{"formula": "surface reaction CHCHCHCCHCO* + O* ⟶ CCHCHCCHCO* + OH* on the Ir(111) slab", "xc": "rev-vdW-DF2", "remark": "this method missed its lab check", "activation barrier from the separately adsorbed reactants [eV]": 1.70}
{"formula": "clean tungsten (110) surface", "case": "benzaldehyde adsorbed, cell footprint 1.13 nm²", "xc": "r²SCAN+rVV10", "shortest distance from the molecule's O to the surface's W [Å]": 1.97, "shortest distance from the molecule's C to the surface's W [Å]": 2.17, "elongation of the molecule's most stretched O-C bond on adsorption [%]": 14, "net Bader charge of the adsorbed molecule [e]": -1.85}
{"formula": "alpha-cristobalite SiO2 (101) surface, single silanol coverage 4.9 /nm²", "case": "reaction O-MoCl4* + H2S → O-MoCl3(SH)* + HCl (co-reactant's ligand exchange; following O-H* + MoCl5 → O-MoCl4* + HCl; the grafted Mo is bonded to one O of the surface), cell cross-section 1.63 nm² parallel to the surface", "xc": "transition-state theory on rev-vdW-DF2//r²SCAN+rVV10", "remark": "r2SCAN+rVV10 missed its lab check on barriers; the products lie above the transition state", "log10 of the rate of crossing the barrier in s⁻¹ (from the gas at 1 Torr, per free site, 100 °C)": 0.7, "log10 of the rate of crossing the barrier in s⁻¹ (from the gas at 1 Torr, per free site, 200 °C)": 0.9, "log10 of the rate of crossing the barrier in s⁻¹ (from the gas at 1 Torr, per free site, 300 °C)": 1.0, "log10 of the rate of crossing the barrier in s⁻¹ (from the gas at 1 Torr, per free site, 400 °C)": 1.1, "log10 of the rate constant of crossing the barrier in s⁻¹ (from the adsorbed state, 100 °C)": 3.6, "log10 of the rate constant of crossing the barrier in s⁻¹ (from the adsorbed state, 200 °C)": 5.6}
{"formula": "non-crystalline InGaZnO4", "case": "Zn atom (bonded to 4 O; 2.53 Å from the defect) at interstitial H (charge -1; as a hydroxyl; nearest metals Zn at 2.3 Å, Zn at 2.5 Å, Zn at 2.6 Å, In at 2.7 Å and Ga at 3.3 Å)", "xc": "r2SCAN", "remark": "not checked against measurements; a learned potential made the glass; it may ionize in a larger cell; metals trap two of the electrons, and in HSE06 such forms are almost never as stable as charge +1; without the cell's charged background, about 0.2 eV higher per unit of positive charge; with the core hole its sign may differ", "initial-state Zn 1s binding-energy shift (relative to its element's mean in the defect-free film) [eV]": -0.03, "initial-state Zn 1s binding-energy shift (relative to the same atom without the defect) [eV]": 0.48}
{"formula": "GaN", "case": "P_N-N_i associate, charge +1, atom: Ga with 3 N at 1.87 to 2.26 Å, 1 P at 2.11 Å and 2 Ga at 2.59 to 2.62 Å, part of the defect", "xc": "r2SCAN", "Bader charge of Ga (ground state) [e]": 1.30, "change in the Bader charge of Ga (from the perfect crystal) [e]": -0.31}
{"formula": "clean platinum (111) surface", "case": "bis(cyclopentadienyl)dimethylhafnium adsorbed, cell footprint 1.07 nm²", "xc": "r²SCAN+rVV10", "remark": "a lower, reacted state exists; its electronic state is in doubt", "change in the cell's dipole moment on adsorption (positive if its positive end points outward) [e Å]": 1.29, "change in work function on adsorption [eV]": -2.20, "zero-point correction to the adsorption energy [eV]": 0.10, "harmonic entropy of adsorption (250 °C, 1 bar) [J/(mol K)]": -227}
{"formula": "AlN", "case": "B_Al-Mg_Al associate, ground-state configuration in each charge state", "xc": "DD-r²SCAN", "remark": "not checked against measurements", "lowest principal value of the elastic dipole (positive if it expands the crystal) (charge -1, Fermi level at the valence band top) [eV]": -13.8, "middle principal value of the elastic dipole (positive if it expands the crystal) (charge -1, Fermi level at the valence band top) [eV]": -4.0, "highest principal value of the elastic dipole (positive if it expands the crystal) (charge -1, Fermi level at the valence band top) [eV]": -1.6}
{"formula": "the gas-phase dissociative ionization e⁻ + MoO(Me-amd) → Mo(Me-amd) + O⁺ + 2 e⁻", "case": "Me-amd: N,N'-dimethylacetamidinato", "xc": "PBE0-D3(BJ)//ωB97X-D3(BJ)", "remark": "not checked against measurements", "thermochemical threshold energy at 0 K [eV]": 20.80}